First-principles data

HSE06 predicts that HfMg5 (Cmmm) has a theoretical band gap of 0.00 eV. HSE06 gives Fe8SbAs2P (Imm2) (remark: doubtful: the cell isn't fully relaxed) a theoretical band gap of 0.00 eV. HSE06 predicts that Sr4Au4As3P (Imm2) has a theoretical band gap of 0.63 eV. r²SCAN gives Cu3TaSeS2Te (Cm) a theoretical band gap of 1.65 eV. CAM-B3LYP+SOC gives Cd3Hg2Se5 (R3m) (biaxial ε_∥ = -1%, (10-10) plane) a theoretical band gap of 2.73 eV. PBEsol gives Tl2PdF3Br (Amm2) a theoretical band gap of 1.09 eV. PBEsol+DMFT gives L21 TaFe2Al (biaxial ε_∥ = +0.8%, (110) plane) a theoretical band gap of 0.00 eV. AM05 predicts that InGa3As2SbP (Pm) has a theoretical band gap of 0.00 eV. TASK gives Na2LiInBrCl5 (P1) a theoretical band gap of 5.05 eV. PBEsol gives Rb2Ag2TiSe4 (C222) a theoretical band gap of 1.34 eV. PBEsol gives CuAl2-type Ta2Ni (lattice parameters set to Ta2Si values) a theoretical band gap of 0.00 eV. In the lab, unstrained Ta2Ni (C16, I4/mcm) shows a band gap of 0 eV (a metal, no gap). PBEsol predicts that LaPt4Zn2 (I4/mmm) (lattice parameters set to LaNi4Zn2 values) has a theoretical band gap of 0.00 eV. PBEsol gives CaInSiH (P3m1) a theoretical band gap of 0.23 eV. B3PW91 gives Rb2TeS2 (Cmc21) (biaxial ε_∥ = +2%, (001) plane) a theoretical band gap of 2.35 eV. HSE06 predicts that Ga2BN2P (Imm2) (uniaxially strained by +2% along [001], zero transverse strain) has a theoretical band gap of 2.10 eV. HSE06 predicts that GeSe2 (P63mc) ((0001)-plane biaxial strain: -4.5%, cell clamped out of plane) has a theoretical band gap of 0.00 eV. In the lab, unstrained GeSe2 (amorphous) shows an optical gap of 2.2 eV (optical absorption).